Compound; Symmetry; System; Theory; Remark; Result
Ta2CrC3; C2/m; on the lattice of Ta2WC3; PBEsol; -; "average distance from each atom to its closest neighbor 2.152 Å; ⟨dNN⟩ (Cr site, 6-fold coordination) 2.172 Å"
intermetallic Ag₂PdSn; P4/nmm; on the lattice of Ag2NiSn; PBEsol; -; "average distance from each atom to its closest neighbor 2.737 Å; ⟨dNN⟩ (Pd site, 12-fold coordination) 2.816 Å"
sodium bromide; Pm3̄m; on the lattice of NaCl; PBE; -; "average distance from each atom to its closest neighbor 3.035 Å; ⟨dNN⟩ (Br site, 8-fold coordination) 3.035 Å"
Ti₆CN₅; C2/m; +2.25% biaxial strain in the (100) plane, other dimensions held; r2SCAN; -; "average distance from each atom to its closest neighbor 2.129 Å; d_min(N–first shell) 2.143 Å; maximum first-shell bond length around nitrogen 2.221 Å"
intermetallic FeCo₂Ni; P4/mmm; +3.6% biaxial strain in the (001) plane, other dimensions held; PBEsol; -; "average distance from each atom to its closest neighbor 2.505 Å; d_min(Fe–first shell) 2.532 Å; maximum first-shell bond length around iron 2.538 Å"
AgCu₂Ge (silver copper germanide); Pm; -4.5% uniaxial strain along [010], other dimensions held; r2SCAN; -; "average distance from each atom to its closest neighbor 2.521 Å; d_min(Ge–first shell) 2.470 Å; maximum first-shell bond length around germanium 3.110 Å"
Ca₂PbSnO₆ (calcium lead tin oxide); I4/m; on the lattice of Ca2PbTiO6; PBEsol; -; "average distance from each atom to its closest neighbor 2.093 Å; ⟨dNN⟩ (Sn site, 6-fold coordination) 2.011 Å"
La₂FeAlO₆ (lanthanum iron aluminum oxide); I4/m; +3% biaxial strain in the (110) plane, other dimensions held; PBE; doubtful: the cells may be in different spin or electronic states, so their differences needn't come from the stated change; "average distance from each atom to its closest neighbor 2.059 Å; d_min(Fe–first shell) 2.019 Å; maximum first-shell bond length around iron 2.079 Å"
NaInClI; P4/mmm; on the lattice of NaAgClI; PBEsol; -; "average distance from each atom to its closest neighbor 2.891 Å; ⟨dNN⟩ (In site, 6-fold coordination) 2.953 Å"
Pb₂TeSeO₆; Pm; on the lattice of Ba2TeSeO6; PBEsol; -; "average distance from each atom to its closest neighbor 1.932 Å; mean first-shell distance at the Pb site 2.821 Å"
V₂WMoSe₈ (vanadium tungsten molybdenum selenide); P6̄m2; on the lattice of V2WMoS8; rev-vdW-DF2; -; "average distance from each atom to its closest neighbor 2.470 Å; ⟨dNN⟩ (Se site, 3-fold coordination) 2.470 Å"
MoSSe; -; isolated sheet; PBE; -; "average distance from each atom to its closest neighbor 2.471 Å; height difference Δz between the highest and lowest atoms 3.335 Å; lattice parameter along the a axis 3.217 Å; ⟨dNN⟩ (Mo site, 6-fold coordination) 2.498 Å"
Ti₃WSi₈ (titanium tungsten silicide); Amm2; on the lattice of Ti3WAl8; r2SCAN; -; "average distance from each atom to its closest neighbor 2.573 Å; ⟨dNN⟩ (Si site, 12-fold coordination) 2.799 Å"
intermetallic NiNbMo₂; Fm3̄m; on the lattice of TiNbMo2; PBE; -; "average distance from each atom to its closest neighbor 2.769 Å; ⟨dNN⟩ (Ni site, 8-fold coordination) 2.769 Å"
Ag3CuCo2Sn2; Amm2; +3% uniaxial strain along [100], other dimensions held; PBEsol; -; "average distance from each atom to its closest neighbor 2.649 Å; d_min(Co–first shell) 2.377 Å; maximum first-shell bond length around cobalt 2.932 Å"
Li₃AgCl₃Br; I4mm; +2% uniaxial strain along [110], other dimensions held; PBE; -; "average distance from each atom to its closest neighbor 2.530 Å; d_min(Cl–first shell) 2.405 Å"
Zr2CN; R-3m; -; PBE; doubtful; "average distance from each atom to its closest neighbor 2.319 Å; c-axis length 16.11 Å"
AuCu3Sn4; C2/m; +1.6% biaxial strain in the (001) plane, other dimensions held; PBEsol; -; "average distance from each atom to its closest neighbor 2.619 Å; d_min(Cu–first shell) 2.520 Å; maximum first-shell bond length around copper 2.806 Å"
ferrous bromide; -; isolated sheet; PBE; -; "average distance from each atom to its closest neighbor 2.623 Å; height difference Δz between the highest and lowest atoms 2.992 Å; lattice parameter along the a axis 3.732 Å; ⟨dNN⟩ (Fe site, 4-fold coordination) 2.623 Å"
Sc2TeSe; R-3m; on the lattice of Bi2TeSe; PBEsol; -; "average distance from each atom to its closest neighbor 3.049 Å; ⟨dNN⟩ (Sc site, 6-fold coordination) 3.124 Å"
MgZn₃O₄ (magnesium zinc oxide); Amm2; -2.4% uniaxial strain along [010], other dimensions held; r2SCAN; -; "average distance from each atom to its closest neighbor 1.952 Å; d_min(O–first shell) 1.944 Å; maximum first-shell bond length around oxygen 1.969 Å"
V7WCN5; Amm2; +3.6% shear strain between [100] and [010]; r2SCAN; -; "average distance from each atom to its closest neighbor 1.990 Å; d_min(C–first shell) 1.877 Å; maximum first-shell bond length around carbon 2.086 Å"
KAlHf₂S₅O; Amm2; on the lattice of RbAlHf2S5O; PBE; -; "average distance from each atom to its closest neighbor 2.313 Å; ⟨dNN⟩ (K site, 10-fold coordination) 3.416 Å"
LiBaB₃S₆; Cc; +3% biaxial strain in the (001) plane, other dimensions held; PBE; -; "average distance from each atom to its closest neighbor 2.006 Å; d_min(B–first shell) 1.788 Å; maximum first-shell bond length around boron 1.841 Å"